DFT results

At the r2SCAN meta-GGA level, Ti2Fe3Ge (space group P63/mmc) shows a total magnetic moment per atom of 0.7 Bohr magnetons per atom.
At the r2SCAN+U level, GdMo16O44 (space group P1) shows a total magnetic moment per atom of 0.1 Bohr magnetons per atom.
According to r2SCAN+U, Mn2ZrNbO8 (space group Cmmm) has a total magnetic moment per atom of 0.0 Bohr magnetons per atom.
At the r2SCAN+rVV10 level, KLiPaSe3 (space group P21/m) shows a total magnetic moment per atom of 0.0 Bohr magnetons per atom.
According to r2SCAN meta-GGA, Rb3Ca(AsO4)2 (space group C2/m) has a total magnetic moment per atom of 0.1 Bohr magnetons per atom.
At the r2SCAN meta-GGA level, HfRhIn (space group P-62m) shows a total magnetic moment per atom of 0.0 Bohr magnetons per atom.
According to r2SCAN+U, BaFe3(CO3)4 (space group R3) has a total magnetic moment per atom of 0.0 Bohr magnetons per atom.
According to r2SCAN+U, Na5FeO4 (space group Pbca) has a total magnetic moment per atom of 0.0 Bohr magnetons per atom.
At the r2SCAN meta-GGA level, MnNiSn (space group F-43m) shows a total magnetic moment per atom of 1.2 Bohr magnetons per atom.
According to r2SCAN+rVV10, C14H26AuF6N10Ni2O4P (space group P-1) has a total magnetic moment per atom of 0.0 Bohr magnetons per atom.
At the r2SCAN meta-GGA level, La6C3F2 (space group C2/m) shows a total magnetic moment per atom of 0.1 Bohr magnetons per atom.
At the r2SCAN meta-GGA level, Y2Mn5B4 (space group Fmmm) shows a total magnetic moment per atom of 0.9 Bohr magnetons per atom.